crystal	system	theory	remark	result
atomic Si adsorbed on Si-terminated Mo3Si(110) precovered with 14.8 Si per nm²	1.35 nm² cell	rev-vdW-DF2	the layer has a lower arrangement that the search missed	net Bader charge on the adsorbate 0.10 e; work function change on adsorption 0.03 eV; highest harmonic wavenumber of the adsorbate 267 cm-1
AlH(CH3)2 on Al-terminated RuAl(100) with 13.0 F atoms per nm² preadsorbed	1.07 nm² cell	rev-vdW-DF2	the surface itself rearranges	net Bader charge on the adsorbate 0.14 e; work function change on adsorption -0.66 eV; highest harmonic wavenumber of the adsorbate 3056 cm-1
Al(CH3) on Al/Rh-terminated RhAl(110) with 8.9 preadsorbed C atoms/nm²	1.01 nm² cell	rev-vdW-DF2	the surface itself rearranges; the layer rearranges into a lower form than its reference; may include a further rebuilding of the surface; the layer is metastable	net Bader charge on the adsorbate 1.49 e; work function change on adsorption 0.13 eV; highest harmonic wavenumber of the adsorbate 3008 cm-1
atomic H adsorbed on Ru(10-15) precovered with 1.8 dmpd per nm²	1.69 nm² cell, dmpd: 2,4-dimethylpentadienyl	rev-vdW-DF2	-	net Bader charge on the adsorbate -0.28 e; work function change on adsorption 0.04 eV; highest harmonic wavenumber of the adsorbate 1129 cm-1
SiH3CH3 on Ni-terminated δ-Ni2Si(100) (b < a < c setting) with 5.7 Cl nm⁻² preadsorbed	1.05 nm² cell	rev-vdW-DF2	-	net Bader charge on the adsorbate 0.17 e; work function change on adsorption -0.53 eV; highest harmonic wavenumber of the adsorbate 3049 cm-1
bare Ge(111)-(2×2) with adatoms and rest atoms, with adsorbed SiH2Cl2	coverage 0.60 per nm², intact	r2SCAN+rVV10	at best metastable, as a reacted form is lower in r2SCAN+rVV10	net Bader charge on the adsorbate -0.05 e; vacuum level shift on adsorption -0.09 eV
SiH3N(CH3)2 adsorbate on tetragonal WSi2(112) (Si termination) precovered with CH3 at 4.8 nm⁻²	1.24 nm² cell	rev-vdW-DF2	-	net Bader charge on the adsorbate 0.00 e; work function change on adsorption -0.11 eV; highest harmonic wavenumber of the adsorbate 3001 cm-1
RuCp2 adsorbed on zinc-blende ZnS(110), with one H2S for each top Zn, a third of them split into SH and H	coverage 0.82 per nm², intact	r2SCAN+rVV10	the surface is metastable, as it has a lower form	net Bader charge on the adsorbate 0.03 e; vacuum level shift on adsorption -0.44 eV
iPrOH adsorbed on bare hexagonal La2O3(0001)	coverage 0.83 per nm², intact	r2SCAN+rVV10	-	net Bader charge on the adsorbate -0.04 e; vacuum level shift on adsorption -0.05 eV
Al-terminated NiAl(100) slab carrying adsorbed Ni(CH3N(CH2)CH2CH2N(CH3)CH3)	-	rev-vdW-DF2	-	net Bader charge on the adsorbate -2.32 e; work function change on adsorption (one adsorbate per 1.0 nm²) -1.42 eV; highest harmonic wavenumber of the adsorbate 3047 cm-1
Rh(CH2CHCH2)(CO)2(ads) on CH2CHCH2-precovered Rh(111) with a CH2CHCH2 areal density of 2.0 × 10^14 cm⁻²	1.01 nm² cell	rev-vdW-DF2	-	net Bader charge on the adsorbate -0.30 e; work function change on adsorption -0.04 eV; highest harmonic wavenumber of the adsorbate 3124 cm-1
adsorbed CH3C(C)NC on CoAl(110) (mixed Al/Co termination, AlCl precoverage 3.3 nm⁻²)	0.91 nm² cell	rev-vdW-DF2	-	net Bader charge on the adsorbate -1.61 e; work function change on adsorption -0.33 eV; highest harmonic wavenumber of the adsorbate 3034 cm-1
CF2 on clean TiC(100)	coverage 0.82 per nm², intact	r2SCAN+rVV10	-	net Bader charge on the adsorbate -0.71 e; work function change on adsorption 0.39 eV
W(CO)6 adsorbed on H-terminated Si(110), with one H on each top Si atom	coverage 0.80 per nm², intact	r2SCAN+rVV10	-	net Bader charge on the adsorbate -0.03 e; vacuum level shift on adsorption -0.04 eV
H2 on fluorinated anatase TiO2(101) (5.2 terminal and 5.2 bridging F per nm²)	coverage 0.86 per nm², intact	r2SCAN+rVV10	-	net Bader charge on the adsorbate 0.01 e; vacuum level shift on adsorption -0.01 eV
(CH3)2NNH2(ads) on CO-precovered Mo(110) with a CO areal density of 10.7 × 10^14 cm⁻²	1.12 nm² cell	rev-vdW-DF2	-	net Bader charge on the adsorbate 0.23 e; work function change on adsorption -0.79 eV; highest harmonic wavenumber of the adsorbate 3342 cm-1
Ta(NMe2)5 adsorbed on bare NiSi(010), in the setting Pnma, whose b is the shortest axis	coverage 0.44 per nm², intact	r2SCAN+rVV10	the thin slab distorts; the surface is metastable, as it has a lower form; at best metastable, as a reacted form is lower in r2SCAN+rVV10	net Bader charge on the adsorbate -0.01 e; work function change on adsorption -1.75 eV
adsorbed Cl atom on the Si-terminated NbSi2(10-12) surface precovered with 11.7 F atoms/nm²	1.53 nm² cell	rev-vdW-DF2	the surface itself rearranges; the layer rearranges into a lower form than its reference; the layer has a lower arrangement that the search missed; may include a further rebuilding of the surface	net Bader charge on the adsorbate -0.66 e; work function change on adsorption -0.06 eV; highest harmonic wavenumber of the adsorbate 290 cm-1
CH2N adsorbed on CsCl-type RuSi(110), Ru/Si termination, Si precoverage 14.4 nm⁻²	0.97 nm² cell	rev-vdW-DF2	-	net Bader charge on the adsorbate -2.01 e; work function change on adsorption -0.14 eV; highest harmonic wavenumber of the adsorbate 2965 cm-1
CH3C(O)2CHC(CH3)O(ads) on Ir(100)	-	rev-vdW-DF2	-	net Bader charge on the adsorbate -1.35 e; work function change on adsorption (one adsorbate per 1.19 nm²) -0.73 eV; highest harmonic wavenumber of the adsorbate 3086 cm-1
SiMe4 adsorbed on hydroxylated bixbyite In2O3(111), with 3.4 bridging OH per nm²	coverage 0.56 per nm², intact	r2SCAN+rVV10	-	net Bader charge on the adsorbate 0.00 e; vacuum level shift on adsorption -0.02 eV
BF3* on rutile SnO2(110) fluorinated with 4.7 on-top and 4.7 bridging F per nm²	coverage 0.78 per nm², intact	r2SCAN+rVV10	-	net Bader charge on the adsorbate -0.01 e; vacuum level shift on adsorption 0.10 eV
Hf/N-terminated HfN(100) with adsorbed Hf(NH)F2	-	rev-vdW-DF2	-	net Bader charge on the adsorbate -0.66 e; work function change on adsorption (one adsorbate per 1.03 nm²) 0.97 eV; highest harmonic wavenumber of the adsorbate 3431 cm-1
AlI3 on Al-precovered (17.1 nm⁻²), Al-terminated Al3Ti(110)	1.4 nm² cell	rev-vdW-DF2	the surface itself rearranges	net Bader charge on the adsorbate -0.94 e; work function change on adsorption 0.41 eV; highest harmonic wavenumber of the adsorbate 342 cm-1